formula & space group & case & method & remark & result \\
\hline
the asymmetric 48.6° grain boundary (2 -5 0)/(-14 -1 8) (Σ87) in fcc Cu & - & - & r²SCAN & not checked against measurements & excess energy of the grain boundary per unit area 1.05 J m-2 \\
H3PO4-facilitated water attack on cluster-modeled SiCN (Si(NH2)3-NHCH3) with Si-N bond rupture in an aqueous medium & - & with 3 extra explicit water molecules and 1 M etchant, via an associative route & PBE0-D3(BJ)/SMD//B3LYP-D4 & this method missed its lab check & free energy of the product complex with respect to the isolated reactants at 25 °C -146.3 kJ mol⁻¹ \\
gas-phase reaction SiMeF3 → SiMeF2 + F & - & - & a collision-limit estimate on CCSD(T)//PBE0-D3(BJ) & not checked against measurements & log10 of an upper bound on the high-pressure rate constant in s⁻¹ at 200 °C -58.0; log10 of an upper bound on the high-pressure rate constant in s⁻¹ at 300 °C -44.7; log10 of an upper bound on the high-pressure rate constant in s⁻¹ at 400 °C -35.4 \\
InMe3 adsorbed on Ru(0001), with a full layer of H in fcc hollows & - & undissociated, 0.99 molecules/nm² & rev-vdW-DF2 & not checked against measurements & ΔE_ads (negative means binding) -0.58 eV \\
amorphous InGaZnO4 with a low mass density of 5.24 g cm⁻³ & - & Ga atom (neighbours O at 1.81, 1.82 and 1.82 Å; H at 1.72 Å; nearest metal Ga at 3.22 Å; 1.72 Å from the defect) at an O vacancy holding two H (charge +2; as one H on metal and a hydroxyl; the missing O was bonded to 2 Ga and 2 Zn; nearest metals Ga at 1.8 Å, Ga at 1.9 Å, Zn at 2.6 Å, Zn at 3.4 Å and Zn at 3.6 Å) & HSE06 on r2SCAN geometries & such values missed their lab check; a learned potential made the glass; includes a lasting rearrangement of the glass & ⁷¹Ga C_Q 22.7 MHz; asymmetry η_Q of the quadrupole coupling tensor 0.82 \\
missing O atom near the interface of an Al2O3 film on Al0.25Ga0.75N(0001) & - & amorphous Al2O3 on Al0.25Ga0.75N(0001) (Ga face), interface no. 1, 0.8 Å from the interface into the Al2O3 & HISS & one site in one model; a metastable level in HSE06; a nearby site is lower; a lower state of another sort isn't counted; a lower structure may be missing; the same calculation in HSE06 missed its lab check & (+2/+1) charge transition level above the VBM of Al0.25Ga0.75N 2.91 eV \\
gas-phase oxidative addition RhCp(CO) + Si2H6 → Rh(SiH3)2Cp(CO) & - & - & ωB97X-D3(BJ) & - & q_Hirshfeld(Rh) in the product 0.23 e \\
amorphous Ta2O5 with 4.7 OH per nm² & - & reaction [C4H9O3P]H* + MoCl5 → [C4H9O3P]MoCl4* + HCl at a full inhibitor layer of butylphosphonic acid (bound by BuPO3H2 + OH* → PC4H10O3* + H2O; 4.7 per nm²), 1.27 nm² cell & HSE06-D3(BJ)//r2SCAN+rVV10 & not checked against measurements; an unconfirmed saddle; one patch of a glass that a learned potential made; the slab has a lower form & E_TS − E(separated reactants) 1.88 eV; reaction barrier from the adsorbed state 2.59 eV \\
the reactant complex of the gas-phase insertion RhCl(PF3)2 + SiF2 → Rh(SiClF2)(PF3)2 & - & singlet & ωB97X-D3(BJ) & - & entropy with respect to the infinitely separated reactants (298 K, 1 bar) -172.5 J/(mol K); Hirshfeld fragment charge (first reactant) -0.04 e \\
bare (110) face of molybdenum & - & reaction MoO2Br2 → MoO2Br* + Br* at a full inhibitor layer of acetylacetone (enol) (bound by Hacac → C5H7O2* + ½ H2; 3.3 per nm²), 1.54 nm² periodic slab model & rev-vdW-DF2//r2SCAN+rVV10 & not checked against measurements; from a constrained structure, not a true saddle; the inhibitors move aside, over an unknown barrier; the top may be a constrained point on the way into the layer & E_TS − E(separated reactants) 1.54 eV \\
m-zirconium oxide & - & N at an interstitial site, charge +2, C1 symmetry, atom: the defect's N, with 2 O and 3 Zr as neighbours & r²SCAN & - & Einstein wavenumber ν̃_E in the stiffest direction with the remaining atoms held fixed 911 cm⁻¹; ν̃_E (intermediate-stiffness axis, all other atoms fixed) 755 cm⁻¹; ν̃_E (softest axis, all other atoms fixed) 289 cm⁻¹ \\
SrO termination of the clean tetragonal SrTiO3(001) surface & - & etch step CF4(g) → CF3 (on 1 O and 1 Sr) + F (on 4 Sr and 1 Ti) (CF4 breaking its C-F bond), in-plane supercell area: 1.21 nm2 & r2SCAN+rVV10 & not checked against measurements & energy barrier from the adsorbed state 1.53 eV; transition-state energy vs. reactants at infinite separation 1.23 eV; E_b,rev 4.58 eV; overall activation energy, taken as the largest climb from any state to a later one 1.53 eV \\
clean C54-TiSi2(001) & - & tricarbonyl(trimethylenemethane)ruthenium adsorbed on a full inhibitor layer of (dimethylamino)trimethylsilane (bound by SiMe3(NMe2) → SiC3H9* + C2H6N*; 1.3 per nm²), 1.57 nm² periodic slab model & optB88-vdW//r2SCAN+rVV10 & not checked against measurements; the slab has a lower form & energy of molecular adsorption, with negative values meaning bound -0.79 eV \\
nickel monoaluminide & Pm-3m, #221 & bound S–vacancy pair, with the vacancy on the Ni site,, S coordinated by 8 Al and 6 Ni & r²SCAN & rough, from a coarse k-mesh & trace of the relaxation volume tensor 6.5 Å^3 \\
wurtzite zinc(II) oxide & P6_3mc, #186 & K-for-Zn substitution & r²SCAN & - & closest potassium–oxygen distance, charge state 0 2.40 Å; magnitude of the K displacement from its lattice site for defect charge 0 0.13 Å \\
boron interstitial in amorphous Ru50Ta50 & - & largest-void insertion with ionic relaxation, mean of the per-site values & r²SCAN & a learned potential made the glass & Bader effective charge of B at the easiest hop's saddle, positive for electron loss -0.77 e; V_B(B) at the TS of the lowest-E_a hop 9.7 Å^3; local moment on the B atom at the top of the lowest migration barrier 0.0 Bohr magnetons; shortest interatomic distance to B at the saddle point of the minimum-barrier jump 2.05 Å \\
amorphous phase of In-Ga-Zn-O with 1:1:4 cation stoichiometry & - & Zn atom (bonded to 5 O at 2.00 to 2.41 Å), defect-free, melt-quenched sample 3 & r²SCAN & such values missed their lab check; a learned potential made the glass & ⁶⁷Zn quadrupolar coupling constant C_Q 17.7 MHz; asymmetry η_Q of the quadrupole coupling tensor 0.42 \\
gaseous Ru(C4H6)(CO)3 & - & C4H6: butadiene & PBE0-D3(BJ) & - & min. d(Ru-C) (central atom–ligand) 1.912 Å; maximum centre–ligand Ru–C bond distance 2.201 Å; q_IAO of the central Ru 0.65 e; Q_Bader of the central Ru 0.78 e \\
ScRu6P4 & P-6m2 & r2SCAN structure & r2SCAN with spin–orbit coupling & - & ρλ along the a axis at constant λ 45.9 ×10⁻¹⁶ Ω m²; resistivity–mean free path product for transport along c, constant-λ approximation 9.70 ×10⁻¹⁶ Ω m²; resistivity times electron mean free path (same λ for all states, from the directional mean of the conductivity) 20.5 ×10⁻¹⁶ Ω m² \\
gaseous RhCp(CO)2 & - & 10 Pa in 100 Pa of N2 & unimolecular rate theory on ωB97M(2)//PBE0-D3(BJ) & the same calculation in ωB97M-V missed its lab check on main-group rates; a ground state's spin is unsure & decadic logarithm of the maximum total rate coefficient for single-step unimolecular decomposition in s⁻¹ at 100 °C -14.9; decadic logarithm of the maximum total rate coefficient for single-step unimolecular decomposition in s⁻¹ at 200 °C -7.9; decadic logarithm of the maximum total rate coefficient for single-step unimolecular decomposition in s⁻¹ at 300 °C -3.4; decadic logarithm of the maximum total rate coefficient for single-step unimolecular decomposition in s⁻¹ at 400 °C -0.2; minimum possible temperature for the overall single-step unimolecular decomposition rate to reach 0.01 s⁻¹ 340 °C \\
HZO & Cmmm, #65 & Si-for-Hf substitution, dopant-favourable growth limit, (Δμ_Si, Δμ_Hf) = (-7.11, -9.21) eV with respect to the elements & r2SCAN with HSE06 band edges + a polaron self-interaction correction & the host itself is unstable; the chemical potentials are unsure; not checked against measurements & ΔE_f(q = +1) with the Fermi energy at the VBM 1.50 eV \\
a shorted capacitor of wurtzite AlN (0001) between N-ended VN(111) electrodes & - & 8 cation planes thick, rock-salt VN strained to fit the film, abrupt single-domain model & spin-polarized r2SCAN+rVV10 on geometries relaxed without spin & the same calculation in r2SCAN+rVV10 missed its lab check; the electrode is strained by up to 5.6%; an electrode reconstructed; includes any change in the interface's bonding & Δφ_Bn on switching P from pointing toward the electrode to pointing away from it -0.52 eV \\
an isolated pair of neutral Mg and I atoms & - & lowest electronic state found, classical scattering by the repulsive part of the potential, by centre-of-mass energy & scalar-relativistic PBE0 & not checked against measurements & σ_m at 100 eV 3.99 Å²; σ_m at 300 eV 2.33 Å²; σ_m at 1000 eV 1.18 Å²; σ_m at 3000 eV 0.550 Å² \\
h-BN-like AlN with 33.3% Gd substitution on the cation sublattice, layers constrained to be planar & - & epitaxial constraint: wurtzite-phase (0001), biaxial strain +3%, single quasirandom configuration, Al32Gd16N48 & GGA-PBEsol & not checked against measurements & total energy relative to the wurtzite-structure film 202.4 meV per formula unit \\